{"formula": "TiVS4", "sg": "C2/m", "xc": "r2SCAN+rVV10", "Φ_monolayer [eV]": 6.07, "net magnetisation M of the isolated layer [μB per formula unit]": 1.04, "overall nucleus-to-nucleus thickness of the 2D sheet [Å]": 2.87, "layer strain upon isolation from the bulk [%]": 0.0, "interlayer distance in the bulk crystal [Å]": 5.76, "closest atomic contact between neighboring layers [Å]": 3.46}
{"formula": "ordered ZnSe0.5S0.5", "sg": "R3m", "case": "selenium-on-zinc antisite defect, on the 3a site, fractional coordinates 0, 0, 0", "xc": "hybrid DFT (HSE06)", "remark": "further charges may be stable", "(+2/+1) charge transition level above the VBM [eV]": 0.29, "(+2/+1) charge transition level below the CBM [eV]": 2.32, "(+1/0) charge transition level above the VBM [eV]": 0.63, "donor ionization energy (+1/0) [eV]": 1.99, "(0/-2) charge transition level above the VBM [eV]": 1.88, "(0/-2) charge transition level below the CBM [eV]": 0.74}
{"formula": "Ba5Ir2O10", "sg": "C2221", "case": "(110) slab, outermost layer half a plane of Ba4O2, subsurface O, from the bulk band edges", "xc": "DFT (r2SCAN)", "electron affinity (EA) [eV]": 3.17}
{"formula": "A15 Ta3Au", "sg": "Pm-3n", "case": "(110) surface, ending in Au over Ta", "xc": "DFT (r2SCAN)", "work function [eV]": 4.86}
{"formula": "scheelite-type rubidium periodate", "case": "chlorine replacing oxygen", "xc": "r2SCAN with HSE06 band edges", "ZPL energy for hole capture by the 0 charge state [eV]": 2.55, "reorganisation energy λ for hole capture by a centre of charge 0 [eV]": 1.66, "average phonon energy for hole capture in charge state 0 [meV]": 25, "lower limit of the Huang-Rhys parameter for hole capture at q = 0": 66.5, "classical barrier ΔEb for non-radiative hole capture in the 0 charge state [eV]": 0.12, "photoluminescence peak energy for radiative recombination of a valence-band hole with the defect in charge state 0 [eV]": 0.89}
{"formula": "Ir3Si7", "sg": "Im-3m", "case": "(110) slab, outermost layer Si, subsurface IrSi2, from the bulk band edges", "xc": "hybrid DFT (HSE06)", "ionisation energy [eV]": 4.80}
{"formula": "Ta5S8", "sg": "P63/mmc", "case": "(10-11) slab, outermost layer half a plane of S, subsurface Ta, 2 S, 2 S and 4 Ta and, on the other side, outermost layer half a plane of S, subsurface 2 S and 4 Ta", "xc": "DFT (r2SCAN)", "surface energy γ̄ (mean of top and bottom surfaces) [J m-2]": 1.19, "half the trace of the mean surface stress tensor (tensile positive) [N/m]": 1.0}
{"formula": "Hf2Si", "sg": "I4/mcm", "case": "dilute Ag solute", "xc": "DFT (r2SCAN)", "remark": "it replaces Si", "enthalpy of solution at saturation [eV]": 1.16, "solute-induced volume change [Å³ per solute atom]": 6.9}
{"formula": "Zr3Cu", "sg": "P4/mmm", "case": "(100) slab, outermost layer half a plane of Zr, subsurface ZrCu", "xc": "DFT (r2SCAN)", "displacement of surface zirconium atoms away from the middle of the slab [Å]": -0.22}
{"formula": "SrMg2P2", "sg": "P-3m1", "case": "(10-12) slab, outermost layer half a plane of Sr, subsurface Mg, from the bulk band edges", "xc": "hybrid DFT (HSE06)", "ionisation energy [eV]": 3.68}
{"formula": "ordered Ga0.25Al0.75N", "sg": "Pmn21", "case": "nitrogen-on-aluminum antisite defect, on the 2a site, fractional coordinates 0, 0.83, 0.5", "xc": "r2SCAN with HSE06 band edges", "zero-phonon line for electron capture in charge state +1 [eV]": 2.58, "Franck-Condon shift dFC for capture of an electron by a center of charge +1 [eV]": 0.77, "average phonon energy for electron capture in charge state +1 [meV]": 63, "configuration-coordinate crossing-point barrier for electron capture by the +1 charge state [eV]": 1.08, "emission peak energy for radiative electron capture in charge state +1 [eV]": 1.82, "emission linewidth at 300 K for electron capture by the +1 charge state [eV]": 0.57}
{"formula": "PbSb2O6-type CaSb2O6", "sg": "P-31m", "case": "Fe on Sb's site", "xc": "r2SCAN with HSE06 band edges", "remark": "further charges may be stable", "(+1/0) charge transition level above the VBM [eV]": 0.79, "donor ionization energy (+1/0) [eV]": 3.99, "acceptor ionization energy (0/-1) [eV]": 2.97, "(0/-1) charge transition level below the CBM [eV]": 1.81, "(-1/-2) charge transition level above the VBM [eV]": 3.65, "(-1/-2) charge transition level below the CBM [eV]": 1.13}
{"formula": "Na2CuH3", "sg": "Cmce", "case": "hydrogen vacancy defect, 8f position, fractional coordinates 0, 0.16, 0.95, with the compound's decomposition products as reservoirs", "xc": "r2SCAN with HSE06 band edges", "remark": "further charges may be stable", "defect formation energy at mid-gap [eV]": 1.14}
{"formula": "PaHfSe4", "sg": "C2/m", "xc": "r2SCAN+rVV10", "distance to the convex hull [meV/atom]": 80, "atomization energy per atom [eV per atom]": 5.57, "crystal density [g/cc]": 7.08, "ΔHf (incl. SOC) [eV per atom]": -1.512}
{"formula": "antifluorite K2PtCl6", "sg": "Fm-3m", "case": "K vacancy, in equilibrium with the phases into which the crystal would decompose", "xc": "r2SCAN+rVV10 with HSE06 band edges", "remark": "further charges may be stable", "formation energy E_f of the defect with charge 0 for a Fermi level at the top of the valence band [eV]": 2.55, "formation energy E_f of the defect with charge -1 for a Fermi level at the top of the valence band [eV]": 3.44}
{"formula": "perovskite dysprosium orthoferrite", "case": "(100) slab, outermost layer 2 O, subsurface Dy", "xc": "r2SCAN+U", "remark": "4f levels left out", "filled surface-state level above Ev [eV]": 0.23, "tensile surface stress τ averaged over in-plane directions [N/m]": 0.9}